Calculated properties

formula; case; functional; remark; result
Mg-for-Al substitution in the amorphous Al2O3 layer of an Mo(110)-electrode stack; 2.9 Å from the electrode surface plane at interface 1, coordinated by 4 O, 8.9×10¹³ cm⁻²; LAK; "one site in one model; includes another atom's leaving its site; includes a wider rearrangement of the stack; not checked against measurements"; formation energy at the electrode's Fermi level (against hcp Mg and fcc Al) 0.17 eV
O_N in the TiN(111)/a-HfO2/TiN(111) stack with 5.2 excess O per nm²; 3.6 Å into the electrode, measured from interface 1, bonded to 6×Ti, 8.6×10¹³/cm²; r2SCAN meta-GGA; "one site in one model; not checked against measurements"; formation energy with EF at the electrode Fermi level, relative to O2 and N2 molecules -1.83 eV
O_N in the TaN(001)/a-HfO2/TaN(001) stack with 4.8 excess O per nm²; interface 1, 0.9 Å from the electrode's outermost plane, site bonded to 1 Hf and 5 Ta, 8.0×10¹³ /cm²; LAK; "one site in one model; not checked against measurements"; formation energy with EF at the electrode Fermi level, relative to O2 and N2 molecules -1.86 eV
H on O's site in a stack of monoclinic ZrO2(010) between TiN(001) electrodes with 5.5 more O per nm²; 10.0 Å from the electrode's outer plane at interface 1, in the monoclinic ZrO2, at a site bonded to 3 Zr, 9.2×10¹³ per cm²; LAK; "one site in one model; not checked against measurements"; formation energy with EF at the electrode Fermi level, relative to H2 and O2 molecules 4.61 eV
interstitial H in a stack of orthorhombic Hf0.5Zr0.5O2 between TiN(111) electrodes with 5.6 more O per nm²; 5.6 Å from the electrode's outer plane at interface 1, in the orthorhombic Hf0.5Zr0.5O2, 6.3×10¹³ per cm²; LAK; "one site in one model; only one void was searched; not checked against measurements"; formation energy at the metal gate Fermi level, chemical potential from H2 molecules -0.05 eV
O vacancy in a stack of orthorhombic Hf0.5Zr0.5O2 between W(001) electrodes; (1 Hf, 2 Zr)-coordinated site in the orthorhombic Hf0.5Zr0.5O2 film, 9.0 Å off the outer plane of electrode atoms at interface no. 2, 7.5×10¹³ defects per cm²; HSE06 hybrid DFT; "one site in one model; a lone defect's would differ; not checked against measurements"; "formation energy at the metal gate Fermi level, chemical potential from O2 molecules 6.33 eV; O scavenging energy, site to electrode interstitial (negative if favorable) 6.37 eV; E(O moved to nearer interface) − E(O at this site) 1.59 eV"